Computed values

DFT (r2SCAN) predicts that a Zr_Y center in Al2Cu3Y (space group Cmmm, no. 65) (1 of 6 replaced) has a lattice parameter a of 5.222 Å, a length of lattice vector b of 8.692 Å, a lattice constant c of 4.090 Å, an avg. dopant–NN distance (18 neighbors) of 3.138 Å and a relative change in volume per atom of -1.226 %.
DFT (LDA) predicts that RbNa2Au3BiSb (space group R3m) has a calculated band gap E_g of 0.00 eV.
MACE-MPA-0 (machine-learned potential) gives AgIn4 (space group I4/mmm) a B_0 of 39 GPa.
BLYP predicts that a neutral Zn-on-S antisite (next to 1 Cd and 3 Zn) in CdZn3S2Te2 (space group Pm) (32-atom cell, from the pure elements) (remark: doubtful: it includes the strain energy of another functional's geometry) has a defect formation energy of 3.48 eV.
DFT-PBEsol gives a neutral Pd_Sb center in MgPdPt4Sb (space group P4/mmm, no. 123) (simulation box of 28 atoms) a N(E) within ~0.4 eV of E_F of 0.688 states/eV per atom.
DFT (r2SCAN) gives a neutral Vac_O center in a sheet of F2ORe (simulation box of 32 atoms) a thickness t measured between outermost atomic centres of 4.613 Å, a mean radial shift ⟨Δr⟩ of the defect's first neighbours (negative if inward) of 0.132 Å and a maximum host-atom displacement of 0.671 Å.
hybrid DFT (HSE06) predicts that a (001)-oriented AgBiIn surface (space group Immm, no. 71) (thickness t = 11.7 Å) has an electron work function of 4.25 eV.
hybrid DFT (HSE06) predicts that a (110)-oriented face-centered cubic Zr surface (thickness t = 11.0 Å) has a calculated band gap E_g of 0.00 eV. As measured, bulk Zr (phase not stated) has a band gap of 0 eV (a metal, no gap).
DFT-PBEsol gives AsB2InP2 (space group P3m1, no. 156) a N(E) within ~0.4 eV of E_F of 0.214 states/eV per atom.
HSEsol gives Ga2La3Rh4 (space group C2/m, no. 12) a N(E) within ~0.2 eV of E_F of 0.481 states/eV per atom.
HSEsol predicts that a Pb_Ga center (next to 3 Cu and 3 Ni) in CuGa2Ni3Zr2 (space group P3m1, no. 156) (1 of 8 replaced) has a N(E) within ~0.4 eV of E_F of 0.414 states/eV per atom.
DFT-PBEsol predicts that Co substituting for Ge (8-fold site) in Ca5Ge3O (space group Fmmm) (1 in 12) has a substitution energy E_sub of 3.29 eV.